First-principles data

Formula; System; Method; Remark; Dissociation energy for release of a free S atom, defect charge q = +1 in both initial and final states [eV]; Dissociation energy for release of a free S atom, defect charge q = 0 in both initial and final states [eV]; Dissociation energy for release of a free S atom, defect charge q = -1 in both initial and final states [eV]; S binding energy Eb (free-atom reference, EF at the In0.5Ga0.5As VBM, positive = bound) [eV]; Energy gain on capture of a neutral S atom from vacuum (Fermi level at the centre of the In0.5Ga0.5As gap, positive if exothermic) [eV]; S binding energy relative to the gas-phase atom (positive when bound, electron chemical potential at the In0.5Ga0.5As CBM) [eV]
a Ga dangling bond (backed by two As and one O) with added S near the interface of Al2O3 on cation-terminated In0.5Ga0.5As(001); 0.4 Å into the In0.5Ga0.5As from interface 1, the upper cation-terminated (001) face of In0.5Ga0.5As against Al2O3; HSE06 hybrid DFT; "one site in one model; the site was built around H, so may be tight; a lower structure may be missing; the passivant also bonds to other atoms; not checked against measurements"; 3.39; 3.35; 4.44; 3.39; 3.39; 3.69